HSE06 run on rhombohedral SbInO3 in R3c, no. 161 (remark: doubtful) finished: formation energy = -1.43 eV atom⁻¹
r²SCAN run on monoclinic In2Ga3P4As in Cm, no. 8, (010) face, 6.0 Å thin film finished: E_vac − E_CBM = 4.72 eV
MS-B86bl run on orthorhombic gallium aluminum nitride (Ga2Al3N5) in Imm2, no. 44 finished: formation energy = -0.94 eV atom⁻¹
r²SCAN run on orthorhombic Co-Pt-Ni compound CoPt3Ni2 in Cmmm, no. 65 finished: density of states within about 0.4 eV of the Fermi energy = 0.961 states/eV per atom, near-E_F spin polarization = -59.54 %, largest local magnetic moment (spin contribution) = 2.155 Bohr magnetons
HSE06 run on tetragonal Hf-Al compound Hf2Al in I4/mcm, no. 140, silicon substitutional on aluminum (SiAl), doped with 12.5% silicon finished: density of states within about 0.4 eV of the Fermi energy = 0.680 states/eV per atom
r²SCAN+SOC run on monoclinic Mg-In-Sn compound Mg5In2Sn2 in C2/m, no. 12, (001) face, 18.5 Å thin film finished: work function φ = 3.72 eV
BLYP run on monoclinic Pt-Cu compound Pt4Cu in C2/m, no. 12, iron substitutional on copper (FeCu), 1-in-6 replacement finished: near-E_F spin polarization = -3.97 %, net magnetic moment of the simulation cell (spin only) = 4.691 Bohr magnetons, largest local magnetic moment (spin contribution) = 3.236 Bohr magnetons
r²SCAN run on monoclinic Ni-Cu compound NiCu5 in C2/m, no. 12 finished: density of states within about 0.2 eV of the Fermi energy = 0.419 states/eV per atom